At the HSE06+D3 level, C$_{18}$H$_{4}$F$_{4}$N$_{4}$S$_{4}$ in P-1, No. 2 (under 1 GPa) (remark: doubtful) shows a CBM effective mass of 1.93 m_0.